Computed values

Ba3Ag2Au3 in P-62m was studied in r2SCAN, where its Allen-Dynes logarithmic average frequency ω_ln calculated with the r2SCAN functional equals 6.5 meV and its λ⟨ω²⟩ equals 13.07 meV².
MgZr4N5 in I4/m was studied in r2SCAN, where its Allen-Dynes logarithmic average frequency ω_ln calculated with the r2SCAN functional equals 33.7 meV, its clean-limit London penetration depth (r2SCAN) equals 41 nm, its clean-limit coherence length (r2SCAN) equals 300 nm, its spread of SC gap Δ(k) over the FS, r2SCAN equals 68 % and its r2SCAN-calculated λ × mean-squared phonon energy equals 907 meV².
Hf3ZrN2 in Pm was studied in r2SCAN, where its Allen-Dynes logarithmic average frequency ω_ln calculated with the r2SCAN functional equals 22.6 meV, its clean-limit London penetration depth (r2SCAN) equals 61 nm, its clean-limit coherence length (r2SCAN) equals 573 nm and its r2SCAN-calculated λ × mean-squared phonon energy equals 493 meV².
HfZr3O in C2/m was studied in r2SCAN, where its Allen-Dynes logarithmic average frequency ω_ln calculated with the r2SCAN functional equals 16.2 meV and its λ⟨ω²⟩ equals 142 meV².
Within r2SCAN, Sc2SeS in R-3m is found to have an Allen-Dynes logarithmic average frequency ω_ln calculated with the r2SCAN functional of 17.5 meV, a clean-limit London penetration depth (r2SCAN) of 63 nm, a clean-limit coherence length (r2SCAN) of 360 nm, a spread of SC gap Δ(k) over the FS, r2SCAN of 72 % and a r2SCAN-calculated λ × mean-squared phonon energy of 209 meV².